Within r²SCAN, interstitial hydrogen in ZrHf12N7 (space group R-3) is found to have a binding energy of one added H atom of 0.56 eV, a volume that one added H atom takes up of 1.6 Å³ and a change of the cell's net moment with one H atom added of 0.00 μB.

Interstitial hydrogen in Au3SrGe (space group P4/nmm) was studied in r²SCAN, where its binding energy of one added H atom equals -0.32 eV, its volume that one added H atom takes up equals 4.7 Å³ and its change of the cell's net moment with one H atom added equals 0.00 μB.

Within r²SCAN, interstitial hydrogen in Al2Fe21B6 (space group Fm-3m) is found to have a binding energy of one added H atom of -0.37 eV, a volume that one added H atom takes up of 3.4 Å³, a change of the cell's net moment with one H atom added of 0.39 μB and a net moment lost on adding one H atom of -0.39 μB.

Within r²SCAN, interstitial hydrogen in SnPd6Hf (space group P4/mmm) is found to have a binding energy of one added H atom of -0.09 eV, a volume that one added H atom takes up of 2.4 Å³ and a change of the cell's net moment with one H atom added of 0.00 μB.